Calculated properties

According to a mean-field microkinetic model on RPBE//rev-vdW-DF2 (worse than guessing on published processes), ABC-type thermal ALD of Ni on Ni(111) (A = Ni(CH2CHCH2)2, B = O2, C = CH3OH) (doses: 10 Pa for 2 s then 100 Pa for 10 s then 100 Pa for 10 s, with 5 s purges) (remark: this model missed its lab check; the model has no sink for the precursor's carbon, so any that stays limits growth; saturation is unsure, as dense layers rebuild the surface; no growth of Ni; that may be false, as this functional puts deposition too far uphill) has a net growth per cycle (GPC) of Ni at 200 °C of 0.00 atoms/nm², a net growth per cycle (GPC) of Ni at 300 °C of 0.019 atoms/nm² and a net growth per cycle (GPC) of Ni at 400 °C of 0.047 atoms/nm².
At the level of a mean-field microkinetic model on RPBE//rev-vdW-DF2 (worse than guessing on published processes), thermal ALD of NiSi on Ni/Si-terminated NiSi(010) (axes b < a < c) from Ni(iPr-amd)2, then SiHCl3, then H2 (doses: 10 Pa for 2 s then 100 Pa for 10 s then 100 Pa for 10 s, with 5 s purges, iPr-amd: N,N'-diisopropylacetamidinate) (remark: this model missed its lab check; may include a sideways shift of the top layer, which this method favours; growth from the precursor alone may be false; the precursor already loosens a ligand as it lands; the model has no sink for the precursor's carbon, so any that stays limits growth; some by-products' volatility is assumed; saturation is unsure, as dense layers rebuild the surface; no growth of NiSi; that may be false, as this functional puts deposition too far uphill) shows a net growth per cycle (GPC) of Ni at 400 °C of 0.00 atoms/nm² and a net growth per cycle (GPC) of Si at 400 °C of 0.00 atoms/nm².